crystal	system	method	remark	result
silicon–xenon neutral-atom pair in isolation	lowest electronic state found, relative to the separated-atom limit	scalar-relativistic r2SCAN	not checked against measurements	interaction energy (0.6 Å apart) 840.4 eV; interaction energy (0.7 Å apart) 514.0 eV; interaction energy (0.8 Å apart) 322.4 eV; interaction energy (0.9 Å apart) 212.0 eV; interaction energy (1 Å apart) 145.3 eV; interaction energy (1.1 Å apart) 102.3 eV
gas-phase dissociative electron attachment e⁻ + SiEt2 → SiEt + C2H5⁻	-	B2GP-PLYP-D3(BJ)//ωB97X-D3(BJ)	not checked against measurements	thermochemical threshold energy at 0 K 3.23 eV
rearranged form of fluorinated monoclinic ZrO2(-111), with F, after adsorbing 3.0 HF per nm²	removal of one surface atom as ZrF4(g), 1.33 nm² cell	rev-vdW-DF2//r2SCAN+rVV10	not checked against measurements; a rebuilt layer, which a real surface needn't reach; an upper bound	removal energy (at the easiest site found, with any ligands taken from the surface) 1.78 eV
gas-phase abstraction reaction of Zn(C2H5)2 with OH to give Zn(C2H4)(C2H5) and H2O	-	transition-state theory with Eckart tunneling on PBE0-D3(BJ)//ωB97X-D3(BJ)	in ωB97M-V at 300 °C it's limited by collisions, so only an upper bound; overstated, as the saddle lies below the reactants	log10 of the rate constant in cm³ molecule⁻¹ s⁻¹ (100 °C, high-pressure limit) -9.2; log10 of the rate constant in cm³ molecule⁻¹ s⁻¹ (200 °C, high-pressure limit) -9.2; log10 of the rate constant in cm³ molecule⁻¹ s⁻¹ (300 °C, high-pressure limit) -9.2; log10 of the rate constant in cm³ molecule⁻¹ s⁻¹ (400 °C, high-pressure limit) -9.1
amorphous SiC:H dielectric whose H atomic fraction is 42% (represented by Si40C44H60)	reaction Si-H + HF → Si-F + H2 of one molecule with one Si-H bond, one representative 1.51 Å bond, attacked Si coordinated by 1 H and 3 C, leaving H by 1 Si	r2SCAN+rVV10	not checked against measurements; the glass is a bond-switching model	energy of the molecule beside the bond before it reacts (relative to the free gas and the empty glass) -0.37 eV
silicon	Si_i–B_Si pair, charge 0, spin 1/2, about Cs symmetry, nucleus: Si with 4 Si at 2.33 to 2.36 Å, 3.25 Å from the atom with the most spin	DD-PBE0 on HSE06 geometries	this charge is never the stable one	net spin on the atom (in its Voronoi cell) 0.134 electrons
gaseous FeCpCl(CO)	name: carbonylchloro(cyclopentadienyl)iron	ωB97M-V//ωB97X-D3(BJ)	a ground state's spin is unsure	electronic energy of the quintet relative to the triplet 0.06 eV
transition state of the gas-phase silylation MoCp(CO)2(NO) + SiH4 → Mo(SiH3)(CO)2(NO) + CpH	via the spin-singlet route	ωB97X-D3(BJ)	-	magnitude of the imaginary frequency 199 cm-1; Mo-H distance (additional bond between the two reactants) 2.05 Å; Mo-H Mayer bond order (additional bond between the two reactants) 0.17; total Hirshfeld charge on the first reactant's atoms 0.10 e; magnitude of the net spin population on the first reactant's atoms 0.02